{"compound": "RhPBr2", "space_group": "P3m1, #156", "method": "HSE06+D3", "calculated smallest direct gap [eV]": 2.80, "density [g/cc]": 5.77, "energy relative to competing phases [meV atom⁻¹]": 6}